Simulation summary

Calculations on triclinic Ge2 O12 Si3 Zr1 [P1, #1] with DFT-r2SCAN yield a highest zone-center phonon frequency of the computed cell of 1124 cm⁻¹.
Calculations on cubic O6 Sr2 Ti1 Zr1 [Fm-3m, #225] with DFT (LDA) yield a highest zone-center phonon frequency of the computed cell of 869.4 cm⁻¹.
Calculations on Mg3STe2 [Immm] with DFT-PBEsol yield a highest zone-center phonon frequency of the computed cell of 308.8 cm⁻¹.
Calculations on B2SbP [P-4m2] with DFT-PBEsol yield a highest zone-center phonon frequency of the computed cell of 723.4 cm⁻¹ and an excess enthalpy over a mechanical mixture of F-43m BP and F-43m BSb of 134.4 meV atom⁻¹.
With MACE-MPA-0 (machine-learned potential), we obtain for monoclinic Ag4 Ge1 Pb2 S8 Si1 [C2, #5] a highest zone-center phonon frequency of the computed cell of 500.6 cm⁻¹.
Calculations on rhombohedral Cu1 Ge2 Pd1 Si2 [R3m, #160] with PET-OMat-S (machine-learned potential) yield a highest zone-center phonon frequency of the computed cell of 281.4 cm⁻¹.
With PET-OMat-S (machine-learned potential), we obtain for tetragonal Ca2 Se1 Te1 [P4/mmm, #123] a highest zone-center phonon frequency of the computed cell of 202.3 cm⁻¹ and an excess enthalpy over a mechanical mixture of Fm-3m CaSe and Fm-3m CaTe of 42.75 meV atom⁻¹.
Calculations on tetragonal Cd2 Se1 Te1 [P-4m2, #115] with DFT-PBEsol yield a highest zone-center phonon frequency of the computed cell of 172.6 cm⁻¹ and an excess enthalpy over a mechanical mixture of F-43m CdTe and F-43m CdSe of 14.27 meV atom⁻¹.
With DFT-PBE, we obtain for In3GaSb4 [P-43m] (remark: doubtful) a highest zone-center phonon frequency of the computed cell of 163.6 cm⁻¹.
Calculations on InGaAl2N4 [Pm] with DFT-PBE yield a highest zone-center phonon frequency of the computed cell of 742.0 cm⁻¹ and an excess enthalpy over a mechanical mixture of Pmn21 InAlN2 and Pmn21 GaAlN2 of 20.52 meV atom⁻¹.
Calculations on 1T-SnSe2 [P-3m1] with rVV10 yield a highest zone-center phonon frequency of the computed cell of 221.3 cm⁻¹.
With PET-OMAD-S (machine-learned potential), we obtain for monoclinic Al2 In2 N6 Sc1 Y1 [C2, #5] a highest zone-center phonon frequency of the computed cell of 663.2 cm⁻¹.
With MACE-MPA-0 (machine-learned potential), we obtain for orthorhombic Ge1 S1 Sc2 Te3 [Imm2, #44] a highest zone-center phonon frequency of the computed cell of 286.8 cm⁻¹.
Calculations on silicon-I with Tersoff (force field) yield a highest zone-center phonon frequency of the computed cell of 626.8 cm⁻¹.
Calculations on rhombohedral thallium arsenic selenide (Tl3AsSe3) [R3m, #160] with DFT-PBE yield a highest zone-center phonon frequency of the computed cell of 230.8 cm⁻¹.
Calculations on monoclinic Al1 Ga1 In1 O6 Sc1 [Cm, #8] with DFT-PBE yield a highest zone-center phonon frequency of the computed cell of 716.1 cm⁻¹.
With DFT-PBEsol, we obtain for chalcopyrite lithium gallium telluride a highest zone-center phonon frequency of the computed cell of 323.6 cm⁻¹.
With SevenNet-0 (machine-learned potential), we obtain for tetragonal zirconium oxide a highest zone-center phonon frequency of the computed cell of 663.7 cm⁻¹.
With SevenNet-l3i5+D3(BJ) (machine-learned potential), we obtain for orthorhombic Ag2 Bi2 Cl4 S1 Te1 [Amm2, #38] a highest zone-center phonon frequency of the computed cell of 317.8 cm⁻¹.
With MACE-MPA-0 (machine-learned potential), we obtain for tetragonal Ba1 O2 Sr1 [P4/mmm, #123] a highest zone-center phonon frequency of the computed cell of 260.9 cm⁻¹.
Experiment gives Au (Fm-3m) a Poisson's ratio of 0.42 (hard drawn), a longitudinal speed of sound of 3200 m/s, or 3.2 km/s (typical value), a transverse speed of sound of 1200 m/s (293 K, hard drawn) and a Debye temperature of 165 K (fcc, 0 K, calorimetric). Calculations on fcc gold with DFT-PBEsol yield a highest zone-center phonon frequency of the computed cell of 149.1 cm⁻¹, a ν (Hill average) of 0.434, a polycrystalline longitudinal elastic wave velocity vl of 3.283 km/s, a polycrystalline transverse sound velocity of 1.119 km/s and a Debye characteristic temperature from elastic data of 147.3 K.
With MACE-MPA-0 (machine-learned potential), we obtain for tetragonal O2 Sc2 Se1 [I4/mmm, #139] a highest zone-center phonon frequency of the computed cell of 620.1 cm⁻¹.
With PET-OMAD-S (machine-learned potential), we obtain for zinc-blende cadmium selenide a highest zone-center phonon frequency of the computed cell of 181.4 cm⁻¹.
Calculations on tetragonal Si1 Sn3 [P-4m2, #115] with DFT-PBEsol yield a highest zone-center phonon frequency of the computed cell of 314.5 cm⁻¹ and an alloy formation energy referenced to the Fd-3m phases of silicon and tin of 108.4 meV atom⁻¹.
With PBE+D3(BJ), we obtain for orthorhombic Br2 Hf1 N2 Ti1 [Pmm2, #25] a highest zone-center phonon frequency of the computed cell of 832.5 cm⁻¹.
Calculations on orthorhombic Cr1 O12 Te2 W1 [Pmm2, #25] with PET-MAD-S 1.6 (machine-learned potential) yield a highest zone-center phonon frequency of the computed cell of 1048 cm⁻¹.
With PET-OMAD-S (machine-learned potential), we obtain for monoclinic Hg4 S3 Te3 Zn2 [Pm, #6] a highest zone-center phonon frequency of the computed cell of 283.2 cm⁻¹.
Calculations on Mg3CdS4 [Pm-3m] with DFT (LDA) yield a highest zone-center phonon frequency of the computed cell of 296.9 cm⁻¹ and an excess enthalpy over a mechanical mixture of Fm-3m CdS and Fm-3m MgS of 16.07 meV atom⁻¹.
With SevenNet-0 (machine-learned potential), we obtain for cubic Ag3 W1 [Fm-3m, #225] a highest zone-center phonon frequency of the computed cell of 168.1 cm⁻¹.
With DFT (LDA), we obtain for LaLu3N4 [Pm-3m] a highest zone-center phonon frequency of the computed cell of 474.8 cm⁻¹.
With DFT-PBEsol, we obtain for tetragonal potassium tantalum oxide (KTaO3) [P4mm, #99] a highest zone-center phonon frequency of the computed cell of 919.9 cm⁻¹.
Calculations on normal spinel Al2MgO4 with DFT-PBE yield a highest zone-center phonon frequency of the computed cell of 735.4 cm⁻¹.